r2SCAN predicts that an O atom (bonded to 3 In; 2.70 Å from the defect) at an O vacancy (charge +2; the missing O was bonded to 2 In and 1 Ga; nearest metals In at 2.5 Å, Ga at 3.0 Å, In at 3.0 Å, Zn at 3.1 Å and In at 3.3 Å) in InGaZnO4 (amorphous, low density, 5.53 g/cm³) (remark: not checked against measurements; a learned potential made the glass; without the cell's charged background, about 0.2 eV higher per unit of positive charge; with the core hole its sign may differ) has an initial-state O 1s binding-energy shift (relative to its element's mean in the defect-free film) of -0.14 eV and an initial-state O 1s binding-energy shift (relative to the same atom without the defect) of 0.12 eV.

r2SCAN gives an O atom (bonded to 1 In and 2 Zn; to 2 In and 2 Zn without the defect; 1.74 Å from the defect) at an O vacancy (charge +2; the missing O was bonded to 1 In and 3 Zn; nearest metals Zn at 1.7 Å, In at 2.0 Å, Zn at 2.6 Å, Zn at 3.1 Å and Zn at 3.2 Å) in a-InZnO (In:Zn = 1:3) (remark: not checked against measurements; a learned potential made the glass; without the cell's charged background, about 0.2 eV higher per unit of positive charge; with the core hole its sign may differ) an initial-state O 1s binding-energy shift (relative to its element's mean in the defect-free film) of -0.09 eV and an initial-state O 1s binding-energy shift (relative to the same atom without the defect) of -0.03 eV.